DFT results

Crystal & System & Functional & Remark & Energy of the heaped or upright form less the flat-lying form [eV] \\
\hline
3-atom Cu cluster on TiN(111) capped by 1 ML O occupying the N sites of the following layer & no reaction with the surface & DFT-PBEsol & the same calculation in r2SCAN+rVV10 missed its lab check; an idealized termination & -0.19 \\